Computed values

HSE06 gives BaMnCO3F2 in P6_3/m a calculated widest gap near the Fermi level of 5.449 eV, a calculated gap between filled and empty levels of 5.449 eV and a largest spin moment on one atom of 4.360 μB.

PBEsol gives TaWO4 in Pmn21 a density of states within about 0.4 eV of the Fermi level of 0.374 states/eV per atom, a shear modulus (Hill average) of 128.3 GPa, a Young's modulus (Hill average) of 335.3 GPa, a Poisson's ratio (Hill average) of 0.307, a longitudinal speed of sound in a polycrystal of 6.625 km/s and a transverse speed of sound in a polycrystal of 3.495 km/s.

r2SCAN predicts that the (110) surface of Ta5Ru3 in P4/mmm (6.7 Å film) has a work function of 4.48 eV.

r2SCAN gives a Pb dopant on a Sb site (Pb_{Sb}) (7-fold site) in Ba5Sb4 in P2_1/c (on 1 of 16 sublattice sites) a net spin moment of the cell of 1 μB.

PET-OMat-S (machine-learned potential) gives the (11-20) facet of LaAg2Zn in R-3m (9.1 Å thin film) a surface energy of 0.77 J/m².

vdW-DF3-opt1 gives the (11-20) facet of BaNiCu2 in R-3m (6.2 Å thin film) a work function of 3.27 eV.

MS2 predicts that SrPbH6 in R-3 has a volume of 11.7 Å³ per atom.

r2SCAN predicts that a neutral W vacancy (site 1 of 2) in TiNbW2N4 in Amm2 (24-atom cell, from the pure elements) has a defect formation energy of 1.32 eV.

PBEsol predicts that Ru2ZnAl3 in P4/mmm has a density of states within about 0.2 eV of the Fermi level of 0.275 states/eV per atom, a shear modulus (Hill average) of 95.86 GPa, a Young's modulus (Hill average) of 241.9 GPa, an elastic constant C11 of 275.5 GPa, an elastic constant C12 of 120.0 GPa and an elastic constant C13 of 114.0 GPa.

PBEsol predicts that a neutral In vacancy (V_{In}) (site 2 of 4) in In8P5As2Sb in Amm2 (32-atom supercell, referenced to the pure elements) (remark: doubtful) has a defect formation energy of 2.04 eV.

SOGGA gives the (001) surface of MoPd2 in Cmcm (11.1 Å film) a work function of 5.01 eV.

HSE06 gives a (010) film of Au4AgSn (about 13 Å thick (on the ordered crystal's own axes)) a work function of 4.70 eV.

vdW-DF2 gives the (110) facet of tetragonal rutile vanadium(IV) oxide (6.4 Å thin film) a density of states within about 0.2 eV of the Fermi level of 0.331 states/eV per atom, a spin polarisation near the Fermi level of 98.43 % and a largest spin moment on one atom of 1.080 μB.

optB88-vdW predicts that a neutral B interstitial defect (B_{i}) in LaCuPdSb2 in P4/nmm (periodic cell with 40 atoms) has a density of states within about 0.4 eV of the Fermi level of 0.336 states/eV per atom.

PBEsol predicts that a (11-20) film of V2AlC (about 7 Å thick (on the ordered crystal's own axes), with Sn for the outermost Al) has a work function of 3.93 eV.

HSE12s gives the (11-20) surface of Hf2TaC2N in P3m1 (8.0 Å film) a density of states within about 0.2 eV of the Fermi level of 0.306 states/eV per atom.